crystal & symmetry & system & functional & remark & result \\
\hline
bare (0001) face of ruthenium & - & reaction RuCpEt(CO)2 → Ru(C5H5)Et(CO)* + CO* (RuCpEt(CO)2 = dicarbonyl(cyclopentadienyl)(ethyl)ruthenium) at a full inhibitor layer of aniline (bound by aniline → C6H6N* + ½ H2; 1.9 per nm²), surface cell area 1.57 nm² & rev-vdW-DF2//r²SCAN+rVV10 & not checked against measurements; the inhibitors move aside, over an unknown barrier & transition-state energy (relative to the separated reactants) -1.44 eV; activation barrier (from the adsorbed state) 0.05 eV; shift of the transition-state energy by the inhibitor (inhibited less uninhibited surface, each at its best site) 1.21 eV; reaction energy (from the separated reactants to the adsorbed products) -1.70 eV \\
reaction Co(iPr-amd)2* → Co(CH3CH(CH3)NC(CH3)NC(CH3)CH3)(iPr-amd)* + H* on Co/Si-terminated CoSi(100) & - & iPr-amd: N,N'-diisopropylacetamidinate & harmonic transition-state theory on RPBE//rev-vdW-DF2 & may be bound too weakly, as this method favours another spin & log10 of the backward rate constant in s⁻¹ (300 °C, per site at unit coverages) 12.5; log10 of the reaction probability per collision from the gas (300 °C) -14.5 \\
5-coordinate surface site on α-AlF$_3$(01$\bar{1}$2) & - & ligand transfer F* + SiCl4 → Cl* + SiFCl3, which hands Cl to a top Al atom (originally bonded to 5 F), 1.92 nm² supercell & RPBE//r²SCAN+rVV10 & r2SCAN+rVV10 missed its lab check on barriers; this method's largest rise lies between other states & activation barrier (from the adsorbed state) 0.45 eV; transition-state energy (relative to the separated reactants) 0.84 eV; reverse barrier (from the adsorbed products) -0.11 eV \\
orthorhombic Pca2_1 ZrO$_2$ with Al and Ga on 6.25% and 6.25% of the cation sites and compensating V_O on 3.12% of the O sites & - & zero external stress, random alloy modelled by one Zr$_{28}$Al$_2$Ga$_2$O$_{62}$ SQS & PBEsol & not checked against measurements; the polar phase is strongly distorted & Hill bulk modulus 181 GPa; Hill shear modulus 70 GPa \\
underdense amorphous InGaZnO$_4$ of density 5.24 g/cm³ & - & O atom (bonded to 2 In and 1 Zn; 3.99 Å from the defect) at an O vacancy holding two H (charge 0; as two H on metals; the missing O was bonded to 2 Ga and 1 Zn; nearest metals Ga at 1.7 Å, Ga at 1.9 Å, Zn at 3.4 Å, In at 3.9 Å and Ga at 4.1 Å) & HSE06 on r²SCAN geometries & such values missed their lab check; a learned potential made the glass & quadrupole coupling C_Q of ¹⁷O 5.71 MHz \\
Si & Fd-3m & cleavage on the (111) plane, cut between atomic planes 2.36 Å apart & r2SCAN & on a k-mesh that may miss the band edges & calculated band gap (at a rigid opening of 0.15 Å) 0.90 eV; calculated band gap (at a rigid opening of 0.3 Å) 0.88 eV; calculated band gap (at a rigid opening of 0.45 Å) 0.85 eV; calculated band gap (at a rigid opening of 0.6 Å) 0.79 eV; calculated band gap (at a rigid opening of 0.8 Å) 0.70 eV; calculated band gap (at a rigid opening of 1.05 Å) 0.53 eV \\
defect complex of an oxygen vacancy and an added nitrogen atom near the a-Al$_2$O$_3$/a-SiO$_2$ heterointerface & - & depth in a-Al$_2$O$_3$ = 0.6 Å, relative to interface 1 & r2SCAN & one site in one model; includes a wider rearrangement of the stack; the same calculation in HSE06 missed its lab check & transition level above valence band of amorphous Al2O3 (0/-1) 2.51 eV \\
InGaZnO4 (R3m) with Zr on 6.25% of the In sites (7.7×10²⁰ cm⁻³) & - & crystal with Ga and Zn in separate layers, periodic array of neutral dopants, at the undoped r2SCAN lattice, no spin-orbit coupling & TASK on r²SCAN geometries & not checked against measurements & mean energy of the lowest Zr d level in the conduction band (above the valence band edge) 4.89 eV; bottom of the lowest Zr d level in the conduction band (above the valence band edge) 4.78 eV; top of the lowest Zr d level in the conduction band (above the valence band edge) 5.07 eV; filling of the lowest Zr d level in the conduction band 0.0 %; share on Zr of the lowest Zr d level in the conduction band 60 % \\
a-In-Ga-O (cation ratio In:Ga = 3:1) & - & O atom (bonded to 4 In; 3.47 Å from the defect) at an O vacancy (charge +2; the missing O was bonded to 2 In and 1 Ga; nearest metals In at 2.4 Å, In at 2.5 Å, Ga at 3.0 Å, In at 3.2 Å and Ga at 3.4 Å) & HSE06 on r²SCAN geometries & such values missed their lab check; a learned potential made the glass & quadrupole coupling C_Q of ¹⁷O 3.76 MHz \\
[Ag(C$_2$H$_3$O$_2$)(H$_2$O)$_2$] in aqueous solution & - & T-shaped, singlet, ligand bound by 1 carboxyl O; ligand, in any protonation state: acetate & ωB97M-V/SMD//B3LYP-D4 with 12 explicit outer waters & - & total intrinsic atomic orbital charge on the outer waters -0.01 e \\
180° DW on (010) in o-ZrO$_2$ (Pca21) & - & no reversal of the tetragonal pattern, polar layers displaced by half a cell, a strained 0% and b strained -3% in the plane normal to the polar axis & LDA on r²SCAN+rVV10 geometries & not checked against measurements & wall energy 369.9 mJ/m²; barrier for the whole wall to move one step (with oxygen staying in its cation tetrahedron) 57.8 mJ/m² \\
hexagonal B4 Hf1 Ir3 & P6$_3$/m, No. 176 & r2SCAN-relaxed structure & r²SCAN+SOC & - & ballistic conductance per area (across the (0001) plane) 0.490 ×10¹⁵ S/m²; ballistic conductance per area (across the (10-10) plane) 0.266 ×10¹⁵ S/m²; ballistic conductance per area (across the (11-20) plane) 0.264 ×10¹⁵ S/m²; ballistic conductance per area (across the (10-11) plane) 0.453 ×10¹⁵ S/m² \\